| Crystal | System | Functional | Remark | Result |
|---|---|---|---|---|
| an N dangling bond (backed by two Si and one Al) near the interface of Si3N4 on the polar faces of Al0.25Ga0.75N | 1.1 Å into the amorphous Si3N4 from interface 1, the metal face, (0001), of Al0.25Ga0.75N against Si3N4, Fermi level at the VBM of Al0.25Ga0.75N, against H2 molecules | HISS | one site in one model; not checked against measurements | formation energy relative to the H-passivated site (q = -1) 3.85 eV |
| dangling bond on an As atom bonded to two Ga atoms and one In atom close to the In0.5Ga0.5As(110)/Al2O3 interface | 0.6 Å into the In0.5Ga0.5As from interface 1, the upper (110) face of In0.5Ga0.5As against Al2O3, Fermi level at the VBM of In0.5Ga0.5As, against H2 molecules | DFT-r2SCAN | one site in one model; the defect moves or rebonds away from this site; a charge may be bound only by the small cell; not checked against measurements | formation energy relative to the H-passivated site (q = 0) -0.25 eV |
| Si dangling bond (backed by two Si and one O) near the interface of SiO2 on Si(001) under 1.5% biaxial tension | interface 2, 0.8 Å on the Si side, Fermi level at the Si valence-band top, referenced to H2 molecules | DFT-HSE06 | one site in one model; not checked against measurements | formation energy relative to the H-passivated site (q = +1) 0.65 eV; formation energy relative to the H-passivated site (q = 0) 1.10 eV; formation energy relative to the H-passivated site (q = -1) 2.32 eV |
| Si2N• center near the Si3N4/Si(111) interface | depth 0.8 Å from interface 1 into amorphous Si3N4, E_F at VBM(Si), relative to gas-phase H2 molecules | HISS | one site in one model; a nearby site is lower; a lower state of another sort isn't counted; not checked against measurements | formation energy relative to the H-passivated site (q = +1) 3.01 eV |
| twofold-coordinated O with a dangling bond (bonded to two Hf) near the a-HfO2/monolayer-WSe2 interface | 1.5 Å into the amorphous HfO2 from interface 1, Fermi level at the VBM of monolayer WSe2, against H2 molecules | HISS | one site in one model; not checked against measurements | formation energy relative to the H-passivated site (q = -1) 1.79 eV |
| threefold-coordinated Si atom with one dangling bond and three C neighbours, near the interface between SiO2 and 4H-SiC(1-100) | 0.3 Å into the 4H-SiC from interface 1, Fermi level at the VBM of 4H-SiC, against H2 molecules | HISS | one site in one model; not checked against measurements | formation energy relative to the H-passivated site (q = +1) -0.19 eV; formation energy relative to the H-passivated site (q = 0) 1.67 eV; formation energy relative to the H-passivated site (q = -1) 5.11 eV |
| an N dangling bond (backed by three Ga) near the interface of HfO2 on GaN(0001) | 1.3 Å into the GaN from interface 2, the N face, (000-1), of GaN against HfO2, Fermi level at the VBM of GaN, against H2 molecules | DFT-HSE06 | one site in one model; not checked against measurements | formation energy relative to the H-passivated site (q = 0) 2.40 eV; formation energy relative to the H-passivated site (q = -1) 3.88 eV |
| N dangling bond (backed by two Si) near the interface of nitrided SiO2 on Si0.75Ge0.25(110) strained to Si | 0.2 Å into the Si0.75Ge0.25 from interface 2, Fermi level at the VBM of Si0.75Ge0.25, against H2 molecules | DFT-HSE06 | one site in one model; not checked against measurements | formation energy relative to the H-passivated site (q = -1) 2.28 eV |
| an O dangling bond (backed by one Al) near the interface of amorphous Al2O3 on monolayer MoS2 | 0.3 Å into the amorphous Al2O3 from interface 2, Fermi level at the VBM of monolayer MoS2, against H2 molecules | HSE06+D3(BJ) | one site in one model; includes a wider rearrangement of the stack; not converged with the cell's size; not checked against measurements | formation energy relative to the H-passivated site (q = +1) 0.92 eV |
| HfO2/SiO2 stack on Si(110) | Si dangling bond (backed by three Si, a centre of the Pb family) near the interface, 0.9 Å into the Si from interface 4, the lower (110) face of Si against SiO2, Fermi level at the VBM of Si, against H2 molecules | HISS | one site in one model; not checked against measurements | formation energy relative to the H-passivated site (q = +1) 0.87 eV; formation energy relative to the H-passivated site (q = 0) 1.15 eV; formation energy relative to the H-passivated site (q = -1) 2.53 eV |
| Si dangling bond back-bonded to two Si and one O near the interface of the ZrO2/SiO2/Si(001) stack | 0.5 Å into the Si from interface 4, the lower (001) face of Si against SiO2, Fermi level at the VBM of Si, against H2 molecules | DFT-HSE06 | one site in one model; not checked against measurements | formation energy relative to the H-passivated site (q = +1) 1.12 eV; formation energy relative to the H-passivated site (q = 0) 1.37 eV; formation energy relative to the H-passivated site (q = -1) 2.47 eV |
| near-interface Ga dangling bond with three N back-bonds at Si3N4 on both polar faces of GaN | in GaN, 0.6 Å from interface 1 (Si3N4 on Ga-face GaN(0001)), E_F at the GaN VBM, referenced to molecular H2 | DFT-HSE06 | one site in one model; the defect moves or rebonds away from this site; not checked against measurements | formation energy relative to the H-passivated site (q = -1) 3.44 eV |
| threefold-coordinated Si atom (Si_3≡Si•) near the interface of Hf0.5Zr0.5O2/SiO2 on Si(001) | 0.6 Å into the Si from interface 1, the upper (001) face of Si against SiO2, Fermi level at the VBM of Si, against H2 molecules | DFT-HSE06 | one site in one model; not checked against measurements | formation energy relative to the H-passivated site (q = +1) 1.19 eV; formation energy relative to the H-passivated site (q = 0) 1.18 eV; formation energy relative to the H-passivated site (q = -1) 2.00 eV |
| twofold-coordinated O with a dangling bond (bonded to two Al) near the a-Al2O3/monolayer-WSe2 interface | 1.3 Å into the amorphous Al2O3 from interface 1, Fermi level at the VBM of monolayer WSe2, against H2 molecules | HSE06+D3(BJ) | one site in one model; not checked against measurements | formation energy relative to the H-passivated site (q = -1) 1.88 eV |
| an N dangling bond (backed by three Ga) near the interface of Al2O3 on Al0.25Ga0.75N(0001) | 1.2 Å into the Al0.25Ga0.75N from interface 2, the N face, (000-1), of Al0.25Ga0.75N against Al2O3, Fermi level at the VBM of Al0.25Ga0.75N, against H2 molecules | DFT-HSE06 | one site in one model; not checked against measurements | formation energy relative to the H-passivated site (q = 0) 2.55 eV; formation energy relative to the H-passivated site (q = -1) 4.08 eV |
| As dangling-bond defect (two As–Ga back bonds, one As–Al) in the interfacial region of Al2O3 on As-terminated GaAs(001) | 1.0 Å into the GaAs from interface 2, the lower As-terminated (001) face of GaAs against Al2O3, Fermi level at the VBM of GaAs, against H2 molecules | DFT-r2SCAN | one site in one model; not checked against measurements | formation energy relative to the H-passivated site (q = +1) -0.73 eV; formation energy relative to the H-passivated site (q = -1) 0.85 eV |